Simulation summary

formula	space group	functional	result
ScCoSb	P-62m	r²SCAN	states at the Fermi level per eV per atom of its element (Sc 3d) 0.23; states at the Fermi level per eV per atom of its element (Co 3d) 0.21; states at the Fermi level per eV per atom of its element (Sb 5s) 0.003; states at the Fermi level per eV per atom of its element (Sb 5p) 0.040
BaPdPtGa2	I-4m2	r²SCAN	interband ε2 (3 eV) 8.6; interband ε2 (5 eV) 5.3
Co2NiRhAl4	R-3m	r²SCAN	nearest neighbours (Co–Al) 2.46 Å; nearest neighbours (Ni–Al) 2.48 Å; nearest neighbours (Rh–Al) 2.52 Å
Pd12Al3Sb	P4/mmm	r²SCAN	elastic constant (C11) 214 GPa; elastic constant (C12) 159 GPa; elastic constant (C13) 158 GPa; elastic constant (C33) 214 GPa; elastic constant (C44) 81.5 GPa; elastic constant (C66) 81.5 GPa